Calculated properties

orthorhombic HfWO$_{5}$ (Pmm2) by r²SCAN (remark: doubtful: it includes the strain energy of another functional's geometry) -> ΔH$_{f}$ -2.79 eV per atom
tetragonal Hf$_{3}$Si$_{2}$ (P4/mbm) by r2SCAN+rVV10 (remark: doubtful: it includes the strain energy of another functional's geometry) -> ΔH$_{f}$ -0.86 eV per atom
orthorhombic ZrTi$_{2}$N$_{3}$ (Immm) by rSCAN (remark: doubtful: it includes the strain energy of another functional's geometry) -> ΔH$_{f}$ -1.93 eV per atom
V2NbWO8 (Imm2) by r²SCAN (remark: doubtful: it includes the strain energy of another functional's geometry) -> ΔH$_{f}$ -2.60 eV per atom
Hg2STe (R3m) by r2SCAN+D4 (remark: doubtful: it includes the strain energy of another functional's geometry) -> ΔH$_{f}$ -0.16 eV per atom
hexagonal SrZn$_{2}$Cu$_{3}$ (P6/mmm) by r²SCAN -> ΔH$_{f}$ -0.14 eV per atom
InGa2As2Sb (P3m1) by r²SCAN -> ΔH$_{f}$ -0.27 eV per atom
monoclinic tin tetrachloride (SnCl$_{4}$) (P2/c) by SevenNet-0+D3(BJ) (machine-learned potential) -> ΔH$_{f}$ -1.12 eV per atom
tetragonal praseodymium oxychloride (PrOCl) (P4/nmm) by SevenNet-0 (machine-learned potential) -> ΔH$_{f}$ -3.08 eV per atom [measured: formation enthalpy = -242 kcal/mol (298 K)]
monoclinic SnSiGe$_{2}$ (Pm) by PET-MAD-S 1.6 (machine-learned potential) -> ΔH$_{f}$ 0.07 eV per atom
orthorhombic Pt$_{2}$GeSi (Pmma) by revPBE (remark: doubtful: it includes the strain energy of another functional's geometry) -> ΔH$_{f}$ -0.46 eV per atom
Ga5AlP2NAs3 (Pm) by SCAN (remark: doubtful: it includes the strain energy of another functional's geometry) -> ΔH$_{f}$ -0.34 eV per atom
monoclinic Al$_{5}$InP$_{3}$As$_{3}$ (Cm) by MACE-MPA-0 (machine-learned potential) -> ΔH$_{f}$ -0.48 eV per atom
monoclinic Cr$_{2}$TiS$_{4}$ (C2/m) by AM05 (remark: doubtful: it includes the strain energy of another functional's geometry) -> ΔH$_{f}$ -0.93 eV per atom
SnBiSbTe$_{4}$, sheet by GGA-PBE (remark: doubtful: it includes the strain energy of another functional's geometry) -> ΔH$_{f}$ -0.19 eV per atom
monoclinic GaBAl$_{2}$N$_{2}$P$_{2}$ (Pm) by GGA-PBEsol -> ΔH$_{f}$ -0.58 eV per atom